Calculated properties

Q: What does DFT (r2SCAN) give for a Ga atom (bonded to 5 O; 3.87 Å from the defect) at interstitial H (charge +1; as a hydroxyl; nearest metals Zn at 2.4 Å, Zn at 2.5 Å, Ga at 2.6 Å, Zn at 2.7 Å and In at 2.7 Å) in amorphous indium gallium zinc oxide with an atomic ratio of In:Ga:Zn = 1:3:2 (remark: such values missed their lab check; a learned potential made the glass)?
A: The quadrupole coupling C_Q of ⁷¹Ga is -19.6 MHz and the field-gradient asymmetry η is 0.61.

Q: What does hybrid DFT (HSE06) give for F interstitial near the amorphous HfO2/amorphous InGa3Zn2O8 interface (defect bonded to 1 Hf and 1 Zn at q = +1 and to 2 Hf and 1 Zn at q = -1, located in amorphous HfO2 0.1 Å from interface 1) (remark: one site in one model)?
A: The net spin moment (charge state +1) is 0.00 μB, the length of the F atom's shortest bond, to Zn (charge state +1) is 2.083 Å and the intrinsic atomic orbital (IAO) charge of the F atom (charge state +1) is -0.67 e.

Task: estimate the r2SCAN-D4//PBE0-D3(BJ) result for the gas-phase reaction Ti(NMe2)3(OiPr) → TiH(NMe2)3 + Me2CO (remark: not checked against measurements).
Answer: reaction enthalpy at 298 K 215.4 kJ/mol

Q: What does LAK give for V_O in a TiN(001)/a-ZrO2/TiN(001) stack (within the amorphous ZrO2 layer, d = 6.0 Å from the electrode's outermost plane, interface 1, 3 Zr neighbours, 8.6×10¹³ cm^-2) (remark: one site in one model; only metastable here; includes a wider rearrangement of the stack; a lone defect's would differ; not checked against measurements)?
A: The formation energy at the electrode's Fermi level (against O2 molecules) is 5.13 eV, the scavenging energy to move this site's O into the electrode (negative if favourable) (between the electrode's inner atoms) is 7.08 eV and the scavenging energy to move this site's O into the electrode (negative if favourable) (in a vacancy of N that the electrode already has) is 0.63 eV.